Within r2SCAN+D3(BJ)-ATM, the (001) surface of scheelite-type ScVO4 in I4_1/a, #88 (7.9 Å film) is found to have an E_vac − E_VBM of 8.1 eV.
Within HISS, the (010) surface of BeHgS2 in Pmn2_1, #31 (7.6 Å film) is found to have an E_vac − E_VBM of 6.3 eV.
Within GAM, the (100) surface of Pb4SnSe5 in Immm (8.6 Å film) is found to have an E_vac − E_VBM of 4.3 eV.
The (100) surface of K2MgGeS4 in I-42m, #121 (11.4 Å film) was studied in WC, where its E_vac − E_VBM equals 6.1 eV.